Computed values

Compound	Symmetry	Method	Remark	E_mix (ref. K₂NaP and K₂LiP, both P63/mmc) [meV per atom]
orthorhombic ordered K₂Na₀.₇₅Li₀.₂₅P	Imm2	DFT-r2SCAN	-	4.865
monoclinic ordered K₂Na₀.₅Li₀.₅P	C2/m	PET-OMat-S+D3(BJ) (machine-learned potential)	doubtful: the cell and its end members may not have kept one structure	6.315